Simulation summary

an O vacancy with added F near the interface of amorphous Al2O3 on β-Ga2O3(-201), 1.0 Å into the amorphous Al2O3 from interface 2 | r2SCAN (remark: one site in one model; a lower structure may be missing; not checked against measurements) | binding energy (positive if bound) relative to interstitial F 5.2 Å into the amorphous Al2O3 (Fermi level at the VBM of β-Ga2O3) 2.87 eV | binding energy (positive if bound) relative to interstitial F 5.2 Å into the amorphous Al2O3 (Fermi level at mid-gap of β-Ga2O3) 2.87 eV | binding energy (positive if bound) relative to interstitial F 5.2 Å into the amorphous Al2O3 (Fermi level at the CBM of β-Ga2O3) 2.87 eV